Simulation summary

With PET-OMat-S+D3(BJ) (machine-learned potential), we obtain for Ti5Pt3Ni2Ge5 in C2 (P = 15 GPa) a volume of 15.1 A^3/atom.
Calculations on EuCu2Al3 in P6/mmm with PET-OMat-S (machine-learned potential) yield a volume of 17.6 A^3/atom.